First-principles data

O4 S3 Te1 Zr4 in I4mm by r²SCAN (remark: doubtful: it includes the strain energy of another functional's geometry) => enthalpy of formation -2.65 eV per atom
Al1 As2 Ga5 In2 P6 in Pm by GGA-PBEsol => enthalpy of formation -0.32 eV per atom
C1 Lu3 Tl1 in Pm-3m by r²SCAN => enthalpy of formation -0.67 eV per atom
Br2 Cl2 H2 Li1 Rb1 in C2, C2 order with 22% unlike pairs by GGA-PBEsol => enthalpy of formation -1.17 eV per atom